First-principles data

| compound | space group | case | functional | specific surface energy [J m-2] |
|---|---|---|---|---|
| Ag2Be9S10 | P-4m2 | (001) surface | r2SCAN | 0.78 |